Simulation summary

Within DFT-r2SCAN, rhombohedral BaMgPtAg (R3m, no. 160) is found to have an electrons per atom (filled shells, Ba 5p) of 6.0, a band centre from the Fermi level (filled shells, Ba 5p) of -13.84 eV, an electrons per atom (filled shells, Pt 5d) of 9.5, a band centre from the Fermi level (filled shells, Pt 5d) of -2.64 eV, an electrons per atom (filled shells, Ag 4d) of 9.9 and a band centre from the Fermi level (filled shells, Ag 4d) of -5.13 eV.

Within DFT-r2SCAN, tetragonal Co$_2$GaGe (P4/mmm, no. 123) is found to have an electrons per atom (filled shells, Ge 4s) of 1.3, a band centre from the Fermi level (filled shells, Ge 4s) of -10.01 eV, an electrons per atom (filled shells, Ge 4p) of 2.9 and a band centre from the Fermi level (filled shells, Ge 4p) of -5.20 eV.

Cs3Mn2H9 (P63/mmc) was studied in DFT-r2SCAN, where its electrons per atom (filled shells, Cs 5p) equals 6.0, its band centre from the valence band top (filled shells, Cs 5p) equals -8.83 eV, its electrons per atom (filled shells, Mn 3d) equals 5.4, its band centre from the valence band top (filled shells, Mn 3d) equals -3.11 eV, its electrons per atom (filled shells, H 1s) equals 1.4 and its band centre from the valence band top (filled shells, H 1s) equals -3.15 eV.

Within DFT-r2SCAN, K3VO3Se (P21/m) is found to have an electrons per atom (filled shells, K 3p) of 6.0, a band centre from the valence band top (filled shells, K 3p) of -12.62 eV, an electrons per atom (filled shells, V 3d) of 3.1, a band centre from the valence band top (filled shells, V 3d) of -3.29 eV, an electrons per atom (filled shells, O 2p) of 4.9 and a band centre from the valence band top (filled shells, O 2p) of -2.55 eV.

monoclinic Cr$_2$Ni$_6$Pd (C2/m, no. 12) was studied in DFT-r2SCAN, where its electrons per atom (filled shells, Cr 3d) equals 5.1, its band centre from the Fermi level (filled shells, Cr 3d) equals -2.23 eV, its electrons per atom (filled shells, Ni 3d) equals 8.8, its band centre from the Fermi level (filled shells, Ni 3d) equals -1.92 eV, its electrons per atom (filled shells, Pd 4d) equals 9.3 and its band centre from the Fermi level (filled shells, Pd 4d) equals -3.82 eV.

orthorhombic Ba$_4$AgAuO$_6$ (Cmcm, no. 63) was studied in DFT-r2SCAN, where its electrons per atom (filled shells, O 2p) equals 5.3 and its band centre from the valence band top (filled shells, O 2p) equals -1.97 eV.

hexagonal Sc$_3$Zr$_3$MnAs$_2$ (P-62m, no. 189) was studied in DFT-r2SCAN, where its electrons per atom (filled shells, As 4s) equals 1.5, its band centre from the Fermi level (filled shells, As 4s) equals -11.60 eV, its electrons per atom (filled shells, As 4p) equals 3.9 and its band centre from the Fermi level (filled shells, As 4p) equals -3.74 eV.

Within DFT-r2SCAN, RhAs4 (P21/c) is found to have an electrons per atom (filled shells, Rh 4d) of 8.2, a band centre from the Fermi level (filled shells, Rh 4d) of -3.10 eV, an electrons per atom (filled shells, As 4s) of 1.7, a band centre from the Fermi level (filled shells, As 4s) of -11.48 eV, an electrons per atom (filled shells, As 4p) of 3.3 and a band centre from the Fermi level (filled shells, As 4p) of -4.19 eV.

Within DFT-r2SCAN, breathing pyrochlore CuInCr$_4$S$_8$ is found to have an electrons per atom (filled shells, Cu 3d) of 9.7, a band centre from the valence band top (filled shells, Cu 3d) of -1.48 eV, an electrons per atom (filled shells, In 5s) of 0.9, a band centre from the valence band top (filled shells, In 5s) of -7.36 eV, an electrons per atom (filled shells, In 5p) of 1.5 and an electrons per atom (filled shells, Cr 3d) of 4.7.

Within r²SCAN+rVV10, AuIBr3 (P1) is found to have an electrons per atom (filled shells, Au 5d) of 9.3, a band centre from the Fermi level (filled shells, Au 5d) of -4.30 eV, an electrons per atom (filled shells, I 5p) of 4.8, a band centre from the Fermi level (filled shells, I 5p) of -2.48 eV, an electrons per atom (filled shells, Br 4p) of 5.3 and a band centre from the Fermi level (filled shells, Br 4p) of -2.41 eV.

Within r²SCAN+rVV10, tetragonal Cs$_4$AuSF (I4mm, no. 107) is found to have an electrons per atom (filled shells, F 2p) of 5.9 and a band centre from the valence band top (filled shells, F 2p) of -3.74 eV.

cubic TaCoNiZn (F-43m, no. 216) was studied in DFT-r2SCAN, where its electrons per atom (filled shells, Ta 5d) equals 4.4, its band centre from the Fermi level (filled shells, Ta 5d) equals -3.02 eV, its electrons per atom (filled shells, Co 3d) equals 7.8, its band centre from the Fermi level (filled shells, Co 3d) equals -2.59 eV, its electrons per atom (filled shells, Ni 3d) equals 8.8 and its band centre from the Fermi level (filled shells, Ni 3d) equals -2.77 eV.

hexagonal La$_3$RhGa$_3$Ge$_2$ (P-62m, no. 189) was studied in DFT-r2SCAN, where its electrons per atom (filled shells, Ga 4s) equals 1.1, its band centre from the Fermi level (filled shells, Ga 4s) equals -6.41 eV, its electrons per atom (filled shells, Ga 4p) equals 2.0, its band centre from the Fermi level (filled shells, Ga 4p) equals -2.95 eV, its electrons per atom (filled shells, Ge 4s) equals 1.3 and its band centre from the Fermi level (filled shells, Ge 4s) equals -8.30 eV.

monoclinic Ca$_3$Pt$_3$Si (C2/m, no. 12) was studied in DFT-r2SCAN, where its electrons per atom (filled shells, Pt 5d) equals 9.3, its band centre from the Fermi level (filled shells, Pt 5d) equals -3.31 eV, its electrons per atom (filled shells, Si 3p) equals 3.0 and its band centre from the Fermi level (filled shells, Si 3p) equals -3.98 eV.

Within DFT-r2SCAN, tetragonal BaCrCoP$_2$ (I-4m2, no. 119) is found to have an electrons per atom (filled shells, Ba 5p) of 6.0, a band centre from the Fermi level (filled shells, Ba 5p) of -13.85 eV, an electrons per atom (filled shells, Cr 3d) of 5.2, a band centre from the Fermi level (filled shells, Cr 3d) of -2.23 eV, an electrons per atom (filled shells, Co 3d) of 7.9 and a band centre from the Fermi level (filled shells, Co 3d) of -1.95 eV.

Within DFT-r2SCAN, Ag6AuBi (P-6m2) is found to have an electrons per atom (filled shells, Bi 6p) of 3.8 and a band centre from the Fermi level (filled shells, Bi 6p) of -3.53 eV.

Within DFT-r2SCAN, tetragonal Sr$_2$InGe$_2$ (P4/mbm, no. 127) is found to have an electrons per atom (filled shells, Ge 4p) of 3.4 and a band centre from the Fermi level (filled shells, Ge 4p) of -1.98 eV.

monoclinic Ba$_7$As$_4$O (C2/m, no. 12) was studied in r²SCAN+rVV10, where its electrons per atom (filled shells, Ba 5p) equals 5.9, its band centre from the valence band top (filled shells, Ba 5p) equals -13.05 eV, its electrons per atom (filled shells, As 4s) equals 1.8, its band centre from the valence band top (filled shells, As 4s) equals -8.70 eV, its electrons per atom (filled shells, As 4p) equals 4.9 and its band centre from the valence band top (filled shells, As 4p) equals -0.75 eV.

Within DFT-r2SCAN, trigonal Rb$_2$Cd$_2$Si$_2$O$_7$ (P-31m, no. 162) is found to have an electrons per atom (filled shells, Rb 4p) of 5.9, a band centre from the valence band top (filled shells, Rb 4p) of -9.57 eV, an electrons per atom (filled shells, Cd 4d) of 9.9, a band centre from the valence band top (filled shells, Cd 4d) of -6.40 eV, an electrons per atom (filled shells, Si 3p) of 0.9 and a band centre from the valence band top (filled shells, Si 3p) of -4.02 eV.

Within DFT-r2SCAN, monoclinic BaRh$_3$P$_2$ (C2/m, no. 12) is found to have an electrons per atom (filled shells, Ba 5p) of 6.0, a band centre from the Fermi level (filled shells, Ba 5p) of -13.83 eV, an electrons per atom (filled shells, Rh 4d) of 8.3, a band centre from the Fermi level (filled shells, Rh 4d) of -3.11 eV, an electrons per atom (filled shells, P 3p) of 3.6 and a band centre from the Fermi level (filled shells, P 3p) of -4.66 eV.

Ti3Ni2Pt2As4 (Pm) was studied in DFT-r2SCAN, where its electrons per atom (filled shells, Ti 3d) equals 2.9, its band centre from the Fermi level (filled shells, Ti 3d) equals -2.43 eV, its electrons per atom (filled shells, Ni 3d) equals 8.8, its band centre from the Fermi level (filled shells, Ni 3d) equals -2.52 eV, its electrons per atom (filled shells, Pt 5d) equals 8.8 and its band centre from the Fermi level (filled shells, Pt 5d) equals -4.21 eV.

orthorhombic CaNiVO(PO$_4$)$_2$ (Pnma, no. 62) was studied in r²SCAN+U, where its electrons per atom (filled shells, O 2p) equals 5.1 and its band centre from the valence band top (filled shells, O 2p) equals -3.88 eV.

Within r²SCAN+rVV10, rhombohedral BaCaCuGa (R3m, no. 160) is found to have an electrons per atom (filled shells, Ba 5p) of 6.0, a band centre from the Fermi level (filled shells, Ba 5p) of -14.23 eV, an electrons per atom (filled shells, Cu 3d) of 9.8, a band centre from the Fermi level (filled shells, Cu 3d) of -3.13 eV, an electrons per atom (filled shells, Ga 4s) of 1.6 and a band centre from the Fermi level (filled shells, Ga 4s) of -6.12 eV.

Within DFT-r2SCAN, tetragonal TiNiIrZn (I-4m2, no. 119) is found to have an electrons per atom (filled shells, Zn 3d) of 9.9 and a band centre from the Fermi level (filled shells, Zn 3d) of -7.44 eV.